When the (0 1 0) facet of monoclinic LiSnBr$_3$ (P2$_1$/m) (d$_{slab}$ = 4.3 Å) is calculated with MS2, the ionization potential is 6.39 eV.

When the (100) surface of In5P4As (I-4) (14.0 Å film) is calculated with HLE16, the ionization potential is 5.42 eV.

We ran optB88-vdW on the (0 1 0) facet of monoclinic Ge$_3$SiC (Cm) (d$_{slab}$ = 5.5 Å) and found that its ionization potential is 4.77 eV.

We ran HISS on the (0 1 0) facet of monoclinic Ca$_5$ZnO$_6$ (C2/m) (d$_{slab}$ = 14.9 Å) and found that its ionization potential is 4.59 eV.